Within r2SCAN+U, triclinic CaFeV(P2O7)2 (P1) is found to have a P–O nearest-neighbor distance of 1.49 Å, a Fe–O nearest-neighbor distance of 1.93 Å, a V–O nearest-neighbor distance of 1.96 Å and a Ca–O nearest-neighbor distance of 2.30 Å.
monoclinic Ti6P2O (C2/m) was studied in r²SCAN, where its ω_p equals 2.75 eV, its rms band velocity at the Fermi level equals 2.67 ×10⁵ m/s, its ρ_0 × λ equals 18.8 ×10⁻¹⁶ Ω m², its minimum plasma energy ħω_p equals 1.95 eV, its ħω_p (max) equals 3.30 eV and its product of bulk resistivity and mean free path (ρ_0λ) along the optimal axis equals 13.5 ×10⁻¹⁶ Ω m².
triclinic Bi6Ti3RuO18 (P1) was studied in r²SCAN, where its formation energy per atom equals -1.92 eV per atom.
Within r2SCAN shifted to the HSE06 gap, triclinic RuAs3O9 (P-1) is found to have a computed onset energy in excess of the band gap E_g of 0.15 eV, an energy at which direct absorption first reaches 10 per micrometre of 3.62 eV, a direct contribution to the absorption coefficient at 589 nm of 0.00 per μm and an ideal solar cell efficiency η (thickness L = 0.5 μm, direct absorption) of 5.0 %.
rhombohedral BaLa2Ag2Sn2 (R-3m) was studied in r²SCAN, where its Ba-5d N(E_F) per eV per Ba atom equals 0.16, its La-5d N(E_F) per eV per La atom equals 0.13, its La-4f N(E_F) per eV per La atom equals 0.029, its Ag-4d N(E_F) per eV per Ag atom equals 0.010, its Sn-5s N(E_F) per eV per Sn atom equals 0.002 and its Sn-5p N(E_F) per eV per Sn atom equals 0.046.
Within r²SCAN, Zn3ScAlO6 (R3m) is found to have a formation energy per atom of -2.50 eV per atom.
orthorhombic Hf2TiBi2 (Cmc2_1) was studied in r²SCAN, where its mean Bader effective charge Q_B of Hf equals 0.80 e, its mean Bader effective charge Q_B of Ti equals 0.78 e and its mean Bader effective charge Q_B of Bi equals -1.19 e.
Within r2SCAN+rVV10, triclinic KAg2CeCl8 (P-1) is found to have a hull distance of 74 meV/atom, a cohesion energy of 3.39 eV per atom and a volumetric mass density of 3.44 g/cm^3.